Computed values

| compound | space group | case | functional | calculated E_gap [eV] |
|---|---|---|---|---|
| TaWS₂Se₂ | #156 | +1% equibiaxial strain in (0001) | HLE17 | 0.00 |